- amorphous GaZnO_x (Ga/Zn = 1/1), Zn atom (bonded to 4 O; 3.23 Å from the defect) at an O vacancy with one H 4.0 Å away (charge -1; as H on metal; the missing O was bonded to 2 Ga and 2 Zn; the metals nearest to the vacant site are Ga at 1.3 Å, Zn at 1.8 Å, Zn at 2.1 Å, Zn at 3.2 Å and Zn at 3.4 Å): LAK on r2SCAN geometries (remark: such values missed their lab check; a learned potential made the glass; metals trap two of the electrons) ⁶⁷Zn NQCC (C_Q) 20.9 MHz
- platinum (space group Fm3̄m, no. 225), substitutional Nb on the Pt site at the maximum of the generalized stacking fault energy (GSFE) curve for 1/6[112̄] slip on the (111) plane: PBEsol on r2SCAN geometries (remark: not checked against measurements) segregation energy at the site closest to the fault plane (negative = bound) -0.073 eV, minimum segregation energy among sites near the fault, negative if attractive -0.092 eV
- fifth transition state in the aqueous cleavage of the Si-N bond of SiF3-N(SiH3)2 (a cluster model of silicon nitride) by H2O2 (keeping its O-O bond), 3 further explicit waters, etchant at 1 mol/L, associative path; at this point: 3 H transfers: ωB97M-V/SMD//B3LYP-D4 Wiberg bond index (WBI) for the Si-N bond to the departing group 0.41, net atomic charge of the silicon centre from intrinsic atomic orbitals 1.90 e, charge of the departing N atom in the intrinsic atomic orbital basis -1.08 e
- a single Pb adatom on Ru(10-10): transition-state theory on RPBE with PBEsol's prefactor (remark: the same calculation in r2SCAN+rVV10 missed its lab check on barriers; the program warned about an electronic state; the slab's magnetism may be an artefact) surface-diffusion hop rate per path, lowest-barrier direction, 25 °C 2.2e+09 s⁻¹, surface-diffusion hop rate per path, lowest-barrier direction, 100 °C 8.5e+09 s⁻¹, surface-diffusion hop rate per path, lowest-barrier direction, 250 °C 3.9e+10 s⁻¹
- clean copper (110) surface, ordered monolayer of the carboxylic acid C7H6O2 (R-COOH → RCOO* + ½ H2, R = phenyl), 3.19 molecules/nm², 2 per cell: rev-vdW-DF2 (remark: this kind of calculation missed its lab check; such tilts were far too large) average tail tilt angle from the surface normal 58.5 degrees
- bare (110) surface of RuAl, ordered monolayer of the phosphonic acid C6H7O3P (R-PO(OH)2 → RPO3H* + ½ H2, R = phenyl): rev-vdW-DF2 (remark: not checked against measurements; r2SCAN+rVV10's magnetism here may be an artefact; a small difference, which magnifies errors; at one density or more, a ring has leant over, and binds through its carbons) reaction energy per additional molecule as coverage goes from 3.19 to 3.99 nm⁻² (negative if favourable) -1.6 eV
- bare Ta(110), ordered monolayer of the thiol C12H23F3S (R-SH → RS* + ½ H2, R = 12,12,12-trifluorododecyl), 3.72 molecules per nm², 2 per cell: rev-vdW-DF2 (remark: this kind of calculation missed its lab check; such tilts were far too large) average tail tilt angle from the surface normal 47 degrees
- substitutional W at the Ni site of the Σ5 (310)[001] symmetric tilt grain boundary in CsCl-type NiAl, 1 solute atom per 0.78 nm²: RPBE (remark: not checked against measurements) min E_seg vs. substitutional solute in bulk NiAl (E_seg < 0: segregation favored) -1.05 eV
- hydroxylated (001) surface of monoclinic HfO₂ with 7.6 bridging OH groups per nm², surface O atom (bonded to H and 2 Hf, and to Ta of the adsorbate; 0.1 Å above the adsorbate-free surface's top heavy atom) beside the adsorbed product of the step O-H* + Ta(NtBu)(NEt2)3 → O-Ta(NtBu)(NEt2)2* + HNEt2, surface coverage 0.95 nm⁻²: r2SCAN on r2SCAN+rVV10 geometries (remark: the product may have lower forms) ground-state partial charge on O from Bader analysis -1.35 e, final-state Bader charge of O, including the core-hole charge -0.87 e
- amorphous In-Ga-Zn-O (In:Ga:Zn = 1:4:1), O atom (bonded to 2 In and 2 Ga; to 1 In and 2 Ga without the defect; 3.08 Å from the defect) at interstitial H (charge +1; as a hydroxyl; nearest metals Ga at 2.4 Å, In at 2.8 Å, Ga at 2.8 Å, Ga at 3.0 Å and In at 3.1 Å): r²SCAN (remark: such values missed their lab check; a learned potential made the glass) ¹⁷O quadrupole coupling constant (C_Q) 2.39 MHz, ηQ 0.78
- bilayer of MoSSe (S-Mo-Se from the bottom) on MoSSe (Se-Mo-S from the bottom) in AbA AbA stacking, at 1 GPa vertical pressure, sites listed from the bottom up, capitals for anions: optB86b-vdW (remark: not checked against measurements; sensitive to the choice of valence shells) H − H(AbA BcB) 110.56 meV per unit cell, perpendicular distance between facing atomic planes of neighbouring layers 3.488 angstrom
- α-SnO (space group P4/nmm), F on O's site next to interstitial H, charge 0, C2 but nearly C2v symmetry, local vibrational mode: the 2nd highest of 3: r²SCAN fraction of the mode's kinetic energy localized on the defect's H atom 0.95, fraction of the mode's kinetic energy localized on the defect's F atom 0.03, vibration angle of the defect's H atom with respect to the c-axis 1 degrees
- the aqueous cleavage of the Si-Ge bond of SiF3-Ge(SiH3)3 (a cluster model of SiGe) by F⁻, 3 further explicit waters, etchant at 1 mol/L, associative path: ωB97M-V/SMD//B3LYP-D4 (remark: this method missed its lab check) electronic energy of intermediate 1 (adduct) referenced to the infinitely separated reactants -100.4 kJ mol⁻¹, electronic energy of the second transition state (formation of the Si–O bond) with respect to the isolated reactants -84.7 kJ mol⁻¹, electronic energy ΔE of intermediate 2 (adduct) referenced to the free reactants -105.5 kJ mol⁻¹, electronic energy of the third transition state (Si–Ge bond breaking) with respect to the separated reactants -83.4 kJ mol⁻¹, electronic energy of the third intermediate relative to the separated reactants, with the bond broken and a new group on the center -89.2 kJ mol⁻¹, ΔEel(TS4, H transfer) vs. separated reactants -82.9 kJ mol⁻¹
- bare Mo(110) surface, N atom (bonded to 2 C and Mo, and to Mo of the surface; one of 2 alike) of intact adsorbed Mo(NtBu)2(NMe2)2, surface coverage 0.65 nm⁻²: r2SCAN ΔSCF on r2SCAN+rVV10 geometries (remark: its lab check passed, but had no case like this; at best metastable, as a reacted form is lower) N 1s BE (vs. EF, one-point calibration to experiment) 398.54 eV
- α-cristobalite SiO₂(101) with 4.9 single Si-OH groups per nm², reaction Co(CO)3(NO) → Co(CO)2(NO)* + CO (neutral ligand's displacement), 1.63 nm² surface cell: RPBE//r2SCAN+rVV10 (remark: not checked against measurements) activation energy from the adsorbed state 1.44 eV, ETS − E(separated reactants) 1.72 eV, energy barrier of the reverse surface reaction, from adsorbed products 0.17 eV, overall activation energy, largest rise from any state to a later one, with desorption included 1.72 eV
- AlN in the flat-layer P6_3/mmc-type hexagonal structure (planarity imposed), with Zn on 8.33% and Zr on 8.33% of cation sites, epitaxially strained to the (0001) plane of the wurtzite phase at 0% biaxial strain, single Al₄₀Zn₄Zr₄N₄₈ SQS: HSE06 on r2SCAN+rVV10 geometries (remark: this method missed its lab check) theoretical band-gap energy (counting any defect levels) 2.92 eV
- amorphous GaZnO_x (Ga/Zn = 2/1), O atom (bonded to 2 Ga and 1 Zn; 2.79 Å from the defect) at interstitial H (charge -1; as a hydroxyl; nearest metals Ga at 2.5 Å, Ga at 2.5 Å, Ga at 2.6 Å, Ga at 3.0 Å and Ga at 3.1 Å): r²SCAN (remark: such values missed their lab check; a learned potential made the glass; metals trap two of the electrons; includes a lasting rearrangement of the glass) ¹⁷O quadrupole coupling constant (C_Q) 5.45 MHz, ηQ 0.41
- gas-phase reaction SiCl(CH3)3 + SiF(OSiH3)3 → SiF(CH3)3 + SiCl(OSiH3)3, second reactant: a molecular model of a fluoride; surface modeled: silica: ωB97X-D3(BJ) ΔS of reaction at 1 bar and 298 K 10.3 J/(mol K)
- gallium nitride, rhodium replacing gallium, charge +1, spin 1/2, about C1 symmetry, nucleus: Rh with 4 N at 1.95 to 2.00 Å, part of the defect and with the most spin: HSE (remark: transition-metal guests' couplings missed their lab check; the orbital term is left out, and may be large) ¹⁰³Rh principal hyperfine coupling of smallest magnitude 3.95 MHz, ¹⁰³Rh principal hyperfine coupling of intermediate magnitude 33.9 MHz, largest-magnitude eigenvalue of the ¹⁰³Rh hyperfine tensor A 82.5 MHz, core-polarization part of the isotropic ¹⁰³Rh hyperfine coupling 11.4 MHz
- rutile titanium dioxide (space group P4₂/mnm, no. 136), molybdenum replacing titanium, charge -1, spin 3/2, about D2h symmetry, nucleus: O with 2 Ti at 1.91 Å and 1 Mo at 2.05 Å, 2.05 Å from the atom with the most spin, mean of 2 alike: r2SCAN on HSE06 geometries (remark: in a test radical the isotropic part was over 25% off the all-electron value) ¹⁷O Fermi contact term 1.44 MHz, ¹⁷O anisotropic hfi parameter (A∥ − a)/2 -0.70 MHz
- IrCl(CO)₃ on Cl-precovered Ir(111) (6.8 Cl/nm²), surface cell area 1.03 nm²: optB88-vdW//rev-vdW-DF2 (remark: the same calculation in rev-vdW-DF2 missed its lab check on clean surfaces; it may split as it lands) ΔΔE_ads vs. clean surface (positive = weaker binding) 1.52 eV
- H-passivated Si(100)-2×1 surface made up of H–Si–Si–H dimers, band of the Mo-Cl stretch of Cl bonded to Mo (one mode per cell) at the reacting site after the step Si-H* + MoOCl4 → Si-MoOCl3* + HCl, cell area 1.2 nm²: r2SCAN+rVV10 (remark: the product may have lower forms) mean length of the bonds involved in the stretch 2.287 angstrom, Cartesian IFC between the bonded atoms in the bond direction 12.7 eV/Å²
- Al1 N1 Ti2 (space group P6₃/mmc, no. 194), palladium at an interstitial site: r²SCAN (remark: not checked against measurements) Pd defect formation energy (reference: elemental bulk Pd) 0.73 eV
- amorphous In-Ga-Zn-O (In:Ga:Zn = 3:1:2), O atom (bonded to 3 Ga; 3.58 Å from the defect) at an O vacancy with one H 4.0 Å away (charge -1; as H on metal; the missing O was bonded to 2 In and 2 Zn; the metals nearest to the vacant site are In at 1.3 Å, In at 1.7 Å, In at 2.8 Å, Zn at 3.8 Å and Ga at 3.8 Å): r²SCAN (remark: such values missed their lab check; a learned potential made the glass; metals trap two of the electrons, and in HSE06 such forms are almost never as stable as charge +1) ¹⁷O quadrupole coupling constant (C_Q) 5.89 MHz, ηQ 0.21